the Fe + Se system (two neutral atoms in free space) (pair energy minus the sum of the isolated-atom energies, lowest state found) was studied in scalar-relativistic r2SCAN (remark: not checked against measurements), where its E_int at R = 0.6 Å equals 791.0 eV, its E_int at R = 0.7 Å equals 468.2 eV, its E_int at R = 0.8 Å equals 280.8 eV, its E_int at R = 0.9 Å equals 169.2 eV, its E_int at R = 1 Å equals 101.6 eV and its E_int at R = 1.1 Å equals 62.68 eV.

the Ge + Ba system (two neutral atoms in free space) (pair energy minus the sum of the isolated-atom energies, lowest state found) was studied in scalar-relativistic ωB97M-V (remark: not checked against measurements), where its E_int at R = 2.2 Å equals 0.706 eV, its E_int at R = 2.4 Å equals -0.242 eV and its E_int at R = 2.6 Å equals -0.772 eV.

Within scalar-relativistic CCSD(T), the Pd + Re system (two neutral atoms in free space) (pair energy minus the sum of the isolated-atom energies, lowest state found) (remark: not checked against measurements; lacks spin-orbit coupling, which matters here) is found to have an E_int at R = 2.2 Å of -1.228 eV.

a pair of neutral Na atoms in vacuum (pair energy minus the sum of the isolated-atom energies, lowest state found) was studied in scalar-relativistic ωB97M-V (remark: not checked against measurements), where its E_int at R = 0.1 Å equals 9156.3 eV, its E_int at R = 0.125 Å equals 6430.8 eV, its E_int at R = 0.15 Å equals 4757.5 eV, its E_int at R = 0.2 Å equals 2874.5 eV, its E_int at R = 0.25 Å equals 1856.1 eV and its E_int at R = 0.3 Å equals 1235.3 eV.

Within scalar-relativistic PBE0, the Kr + Bi system (two neutral atoms in free space) (pair energy minus the sum of the isolated-atom energies, lowest state found) (remark: not checked against measurements) is found to have an E_int at R = 0.8 Å of 700.7 eV, an E_int at R = 0.9 Å of 437.0 eV and an E_int at R = 1 Å of 280.1 eV.

the Ag + Hf system (two neutral atoms in free space) (pair energy minus the sum of the isolated-atom energies, lowest state found) was studied in scalar-relativistic PBE0 (remark: not checked against measurements; lacks spin-orbit coupling, which matters here), where its E_int at R = 1.1 Å equals 148.5 eV, its E_int at R = 1.2 Å equals 94.34 eV, its E_int at R = 1.3 Å equals 60.41 eV, its E_int at R = 1.4 Å equals 38.72 eV, its E_int at R = 1.5 Å equals 24.85 eV and its E_int at R = 1.6 Å equals 15.94 eV.

Within scalar-relativistic CCSD(T), the Li + Se system (two neutral atoms in free space) (pair energy minus the sum of the isolated-atom energies, lowest state found) (remark: not checked against measurements) is found to have an E_int at R = 0.1 Å of 7175.6 eV, an E_int at R = 0.125 Å of 4988.0 eV, an E_int at R = 0.15 Å of 3615.9 eV, an E_int at R = 0.2 Å of 2059.4 eV, an E_int at R = 0.25 Å of 1277.5 eV and an E_int at R = 0.3 Å of 852.3 eV.

Within scalar-relativistic PBE0, the Li + Al system (two neutral atoms in free space) (pair energy minus the sum of the isolated-atom energies, lowest state found) (remark: not checked against measurements) is found to have an E_int at R = 1.2 Å of 8.403 eV, an E_int at R = 1.3 Å of 6.206 eV, an E_int at R = 1.4 Å of 4.544 eV, an E_int at R = 1.5 Å of 3.260 eV, an E_int at R = 1.6 Å of 2.267 eV and an E_int at R = 1.8 Å of 0.939 eV.

an isolated pair of neutral I and Hg atoms (lowest electronic state found, relative to the separate atoms) was studied in scalar-relativistic r2SCAN (remark: not checked against measurements), where its E_int at R = 0.4 Å equals 9015.4 eV, its E_int at R = 0.45 Å equals 6318.5 eV, its E_int at R = 0.5 Å equals 4587.4 eV, its E_int at R = 0.6 Å equals 2579.9 eV, its E_int at R = 0.7 Å equals 1499.1 eV and its E_int at R = 0.8 Å equals 907.7 eV.

Within scalar-relativistic LDA, the H + Ca system (two neutral atoms in free space) (pair energy minus the sum of the isolated-atom energies, lowest state found) (remark: not checked against measurements) is found to have an E_int at R = 1.2 Å of 2.131 eV, an E_int at R = 1.3 Å of 0.680 eV, an E_int at R = 1.4 Å of -0.366 eV and an E_int at R = 1.5 Å of -1.101 eV.

Within scalar-relativistic MP2, the Ca + Ir system (two neutral atoms in free space) (pair energy minus the sum of the isolated-atom energies, lowest state found) (remark: not checked against measurements; lacks spin-orbit coupling, which matters here) is found to have an E_int at R = 2 Å of -1.953 eV.

the Fe + Cs system (two neutral atoms in free space) (pair energy minus the sum of the isolated-atom energies, lowest state found) was studied in scalar-relativistic LDA (remark: not checked against measurements), where its E_int at R = 0.7 Å equals 661.9 eV, its E_int at R = 0.8 Å equals 405.5 eV, its E_int at R = 0.9 Å equals 247.2 eV, its E_int at R = 1 Å equals 150.8 eV, its E_int at R = 1.1 Å equals 94.34 eV and its E_int at R = 1.2 Å equals 60.84 eV.